Calculated properties

Ge1 Nb6 Pt1 (No. 200), neutral Nb on the Ge site (Nb_Ge), 32-atom supercell; DFT (PBEsol); DOS within ~0.4 eV of E_F 1.061 states/eV per atom
Ge4 Hf4 Ni1 (No. 12), substitutional vanadium impurity at the Hf site (14-fold site), 1 of 12 replaced; hybrid DFT (HSE06); DOS within ~0.4 eV of E_F 0.350 states/eV per atom
Sb3 Ti2 Zr3 (No. 193), substitutional vanadium impurity at the Ti site, 1 of 8 replaced; DFT (PBEsol); DOS within ~0.4 eV of E_F 0.922 states/eV per atom
IrNiSi4 (R-3m); OFR2; DOS within ~0.4 eV of E_F 0.243 states/eV per atom
Nb2WGe2 (P4/mbm); hybrid DFT (HSE06); DOS within ~0.4 eV of E_F 0.468 states/eV per atom
Cd1 Ga1 Zn1 (No. 129); r2SCAN+D3(BJ)-ATM; DOS within ~0.4 eV of E_F 0.308 states/eV per atom
Au1 In1 La1 Sr1 (No. 216); hybrid DFT (HSE06); DOS within ~0.4 eV of E_F 0.559 states/eV per atom
Mo1 Nb2 S8 Sn1 (No. 156), neutral vacant S site (Va_S) (site 1 of 8), 36-atom supercell; rVV10; DOS within ~0.4 eV of E_F 0.348 states/eV per atom; spin polarization ratio near the Fermi energy -3.20 %; net spin magnetization integrated over the cell 1.026 Bohr magnetons; largest local magnetic moment (spin contribution) 0.202 Bohr magnetons
epsilon-Fe2N-type W₂C, substitutional Cd impurity at the W site (Cd_W), 1 of 18 replaced; DFT (PBEsol); DOS within ~0.4 eV of E_F 0.484 states/eV per atom
Al2 Ca1 La1 Si2 (No. 12); DFT (LDA); DOS within ~0.4 eV of E_F 0.461 states/eV per atom
Sr2Au3Ga6 (P31m), neutral Au vacancy, 33-atom cell; hybrid DFT (HSE06); DOS within ~0.4 eV of E_F 0.349 states/eV per atom
super-Cmcm InSb; DFT (PBEsol); DOS within ~0.4 eV of E_F 0.395 states/eV per atom